First-principles data

According to r²SCAN+rVV10, the (0 0 1) facet of sodium beryllium aluminum telluride (NaBeAlTe3) in C2/c, no. 15 has an ionisation energy of 5.48 eV. According to DFT-r2SCAN, the (11-20) surface of Be3B2O3N2 in R3m has an ionisation energy of 5.17 eV. According to DFT-r2SCAN, the (NH4)4KMgZn6In2F21(1 0 0) surface in C2, no. 5 has an ionisation energy of 6.12 eV. At the DFT-r2SCAN level, the rock-salt AgCl(1 0 0) surface in Fm-3m, no. 225 shows an ionisation energy of 5.70 eV. Experiment gives AgCl (Fm-3m) an ionisation energy of 6 eV (photoemission threshold).